First-principles data

According to hybrid DFT (HSE06), the (001) face of intermetallic Mn3Ni2 (space group P4/mmm) (slab thickness = 7.6 Å) has a workfunction of 3.77 eV.

According to hybrid DFT (HSE06), intermetallic TaV2Co5 (space group Cmmm) has a DOS within ~0.4 eV of E_F of 0.601 states/eV per atom.

At the PET-OMat-S (machine-learned potential) level, Ga_{Zn} in zinc indium selenide (ZnIn2Se4) (space group I4_1/amd) (1/4 substitution) shows a substitutional energy of 0.40 eV.

At the hybrid DFT (HSE06) level, neutral Va_{V} (site 1 of 2) in vanadium niobium tantalum carbide (V2NbTa2C5) (space group R3m) (pure-element reservoirs, 40-atom supercell) (remark: doubtful: it includes the strain energy of another functional's geometry) shows a ΔE_f of 4.91 eV.

At the hybrid DFT (HSE06) level, a neutral O interstitial in Ti2In (space group P63/mmc) (36-atom cell, from the pure elements) (remark: doubtful: it includes the strain energy of another functional's geometry) shows a ΔE_f of -4.28 eV.

At the DFT-PBEsol level, the (110) face of intermetallic CrNi5 (space group P4/mmm) (slab thickness = 5.2 Å) (remark: doubtful) shows a ⟨d_NN⟩ of 2.411 Å, a separation of the film's two opposite outermost atomic planes of 3.403 Å and a separation of the closest pair of atoms of 2.402 Å.

At the hybrid DFT (HSE06) level, Cd_{Ag} in rubidium lithium silver bromide (RbLiAg2Br4) (space group I222) (1/8 substitution) shows a calculated widest DOS gap near the Fermi level E_F of 1.472 eV, a calculated HOMO-LUMO gap of 0.628 eV, a net spin magnetisation per cell of 1 μ_B and a largest local spin magnetic moment μ_spin of 0.317 μ_B.

According to r2SCAN+D3(BJ)-ATM, intermetallic IrRh4 (space group I4/m) has a heat of formation of -0.02 eV per atom.

According to hybrid DFT (HSE06), SrCaZnAs2 (space group Cmc21) has a calculated direct band gap of 1.427 eV.

At the HISS level, the (110) face of titanium telluride (Ti2Te) (space group I4/mmm) (slab thickness = 12.3 Å) (remark: doubtful: it includes the strain energy of another functional's geometry) shows an E_surf of 1.09 J m⁻².

At the DFT (r2SCAN) level, intermetallic Pd4Cd3Ag2 (space group Immm) shows a mean Cd–neighbor distance (12 nearest neighbors) of 2.883 Å.

At the vdW-DF3-opt1 level, the (100) face of yttrium copper selenide (Y2CuSe) (space group Cmcm) (slab thickness = 7.7 Å) shows a DOS within ~0.2 eV of E_F of 0.990 states/eV per atom.